1. I41/a HfGeO4(001) on Fm-3m KCl(100): r²SCAN+rVV10 with HSE06 band edges VBO (HfGeO4 relative to KCl) -0.917 eV, CBO (HfGeO4 relative to KCl) -1.27 eV
2. Ca2ZnN2 (001)/AlInP2 (001) [zincblende (100)] interface: r²SCAN+rVV10 with HSE06 band edges VBO (Ca2ZnN2 relative to AlInP2) 0.226 eV, CBO (Ca2ZnN2 relative to AlInP2) -0.362 eV
3. F-43m GaSb(100) on I4/mmm Sr2TiO4(001): r²SCAN+rVV10 with HSE06 band edges VBO (GaSb relative to Sr2TiO4) 3.42 eV, CBO (GaSb relative to Sr2TiO4) 0.503 eV
4. KYS2 (0001)/BaSnO3 (100) interface, fit 3: r²SCAN+rVV10 with HSE06 band edges VBO (KYS2 relative to BaSnO3) 2.02 eV, CBO (KYS2 relative to BaSnO3) 2.69 eV
5. GaP (110)/BaCO3 (001) interface, fit 2: r²SCAN+rVV10 with HSE06 band edges VBO (GaP relative to BaCO3) 0.256 eV, CBO (GaP relative to BaCO3) -3.80 eV
6. MgAl2O4 (110)/CoAl2O4 (110) interface: r²SCAN+rVV10 with HSE06 band edges VBO (MgAl2O4 relative to CoAl2O4) -1.80 eV, CBO (MgAl2O4 relative to CoAl2O4) 0.386 eV
7. SnSb2Te4 (0001)/cubic ZrO2 (111) interface: r²SCAN+rVV10 with HSE06 band edges VBO (SnSb2Te4 relative to ZrO2) 3.29 eV, CBO (SnSb2Te4 relative to ZrO2) -1.49 eV
8. NaAlF4 (010)/trigonal SiO2 (10-10) interface: r²SCAN+rVV10 with HSE06 band edges VBO (NaAlF4 relative to SiO2) -1.81 eV, CBO (NaAlF4 relative to SiO2) -0.379 eV
9. ScAlN2 (110) [wurtzite (10-10)]/SrY2O4 (001) interface, fit 2: r²SCAN+rVV10 with HSE06 band edges VBO (ScAlN2 relative to SrY2O4) 1.09 eV, CBO (ScAlN2 relative to SrY2O4) 0.00321 eV
10. PrSF (001)/CoAl2O4 (100) interface: r²SCAN+rVV10 with HSE06 band edges (remark: 4f levels left out) VBO (PrSF relative to CoAl2O4) -0.0953 eV, CBO (PrSF relative to CoAl2O4) -3.11 eV
11. Pnma PrScO3(100) on Fm-3m CeO2(110): r²SCAN+rVV10 with HSE06 band edges (remark: 4f levels left out) VBO (PrScO3 relative to CeO2) 0.357 eV, CBO (PrScO3 relative to CeO2) 2.95 eV
12. orthorhombic BaTiO3 (010)/CuBSe2 (101) interface: r²SCAN+rVV10 with HSE06 band edges VBO (BaTiO3 relative to CuBSe2) -2.84 eV, CBO (BaTiO3 relative to CuBSe2) -1.67 eV